First-principles data

At the RPBE ΔSCF on r2SCAN+rVV10 geometries level, a surface Al atom (bonded to 6 Ru and 2 Al, and to N and Si of the adsorbate; 0.2 Å above the adsorbate-free surface's top heavy atom) beside reacted SiH2(NMe2)2 (split into C4H12N2Si (on Al and Ru) and 2 × H (on Ru)) on pristine RuAl (110) facet (coverage 1.00 per nm²) (remark: its lab check passed, but had no case like this; its calibration, in a metal, may not carry over; other products may be lower) shows an E_B(Al 2p3/2) (E_F = 0, calibrated to one experimental line) of 72.33 eV.